DFT results

Compound  Symmetry  Theory  Formation energy [eV per atom]
CeRu2P2  I4/mmm  r2SCAN  -1.11
tetragonal ZrGeSb  P4/nmm  r2SCAN+rVV10  -0.68